Calculated properties

formula & symmetry & method & result \\
\hline
SnSi$_3$C$_2$Ge$_2$ & Fmm2 & GGA-PBEsol & K$_0$ 100 GPa \\
YCu$_2$Al$_3$ & P6/mmm & HSE12s & D(E) averaged from about 0.4 eV below to about 0.4 eV above E$_F$ 0.231 states/eV per atom \\